Calculated properties

Within r2SCAN+rVV10, Li₂BeSe₂ in Ibam is found to have a formation energy per atom of -1.14 eV/atom.

Within r2SCAN+rVV10, CsTlBi₂S₄ in R3̄m is found to have a crystal density of 6.46 g/cc, a signed distance to the hull of all other phases (positive above) of 1 meV atom⁻¹ and a cohesive energy of 3.28 eV/atom.

AgSnP₂Se₆ in C2 was studied in DFT-r2SCAN, where its avg. imaginary dielectric constant from band-to-band transitions (800–2500 nm) equals 1.2, its volume-normalized absorption cross-section of a small spherical particle in water, averaged over λ = 700–1350 nm equals 1.3 μm² per μm³ and its volume-normalized absorption cross-section of a small spherical particle in water, averaged over λ = 400–700 nm equals 6.9 μm² per μm³.

Th2Se5 in Pbcn was studied in DFT-r2SCAN, where its low-frequency dielectric constant equals 56.7.